orthorhombic SiO₂ in No. 46, +0.8% biaxial strain in the (001) plane; HSE06@PBE; calculated electronic band gap 7.42 eV [observed: unstrained SiO2 (phase not stated): band gap 9.0 eV (indirect)]